DFT results

With r2SCAN molecular dynamics, we obtain for the recoil ejection of Si from the surface of (111)-oriented Si slab with each top Si atom singly terminated by Cl (kick along the outward normal to the Si atom, which has 4 Si-Si bonds to the surface and lies 2.83 Å below the highest atom, 1.15 nm² cell at 0 K, one trajectory after a recoil of 14.1 eV) a F_restoring on Si at t = 49.03 fs of 0.68 eV/Å, a F_restoring on Si at t = 57.19 fs of 1.32 eV/Å, a F_restoring on Si at t = 67.77 fs of 2.00 eV/Å, a F_restoring on Si at t = 80.15 fs of 1.67 eV/Å, a F_restoring on Si at t = 92.57 fs of 1.36 eV/Å and a F_restoring on Si at t = 110.62 fs of 0.69 eV/Å.